First-principles data

* bromellite (BeO), B in an interstitial position (Bᵢ), charge state +3: PBEsol on-site spring constant k_min of boron in the most compliant direction 23.0 eV/Å², on-site force constant of B along the intermediate principal axis 30.0 eV/Å², on-site spring constant k_max of boron in the direction of greatest stiffness 33.6 eV/Å²
* diamond-cubic Ge (space group Fd-3m), interstitial B, charge -1: HSE06 (remark: rough, as its electronic state depends on the k-points) on-site spring constant k_min of boron in the most compliant direction 8.0 eV/Å², on-site force constant of B along the intermediate principal axis 8.4 eV/Å², on-site spring constant k_max of boron in the direction of greatest stiffness 21.0 eV/Å²